We ran LDA on SnGe4 [No. 160] (pressurized to 6 GPa) and found that its calculated bandgap energy is 0.0 eV. We ran HSE on AuIrSc4 [No. 123] and found that its transverse acoustic velocity v_T in polycrystalline form is 2.271 km/s and its Debye temperature derived from elastic moduli is 275.4 K. When Ni3Nb2Mg [No. 123] (+1.6% (001) biaxial strain) is calculated with r²SCAN (remark: without LO-TO splitting), the highest phonon wavenumber at q = 0 (without LO–TO splitting) is 289 cm⁻¹. We ran PBEsol+DMFT on HfTiO [P3m1] and found that its largest long-lived d-shell local moment in the paramagnetic state is 0.091 μB, its largest instantaneous d-electron local moment is 1.535 μB and its effective mass enhancement is 1.137.